At the r²SCAN level, the (0001) face of strontium mercury germanide SrHgGe (space group P6₃mc) shows a surface formation energy of 1.03 J/m^2.

According to r²SCAN, the (101) surface of NdFe5Ga7 (space group Imm2) has a surface formation energy of 1.40 J/m^2.

At the r²SCAN level, the (100) Ge₂MgO₈Sr₃ surface (space group C2/c) shows a surface formation energy of 1.18 J/m^2.

At the r²SCAN+rVV10 level, the (100) face of lutetium rhodium germanide LuRhGe (space group Pnma) shows a surface formation energy of 2.01 J/m^2.

At the r²SCAN level, the (211) face of Li-Pb compound Li₁₅Pb₄ (space group I4̄3d) shows a surface formation energy of 0.60 J/m^2.

According to r²SCAN+rVV10, the (100) face of barium gallium arsenide BaGa₂As₂ (space group P2₁/c) has a surface formation energy of 0.65 J/m^2.

According to r²SCAN, the (332) surface of Ni2B (space group I4/mcm) (no spin) has a surface formation energy of 2.54 J/m^2.

According to r²SCAN+rVV10, the (121̄) face of scandium digermanate (Sc₂Ge₂O₇) (space group P2₁/m) has a surface formation energy of 1.28 J/m^2.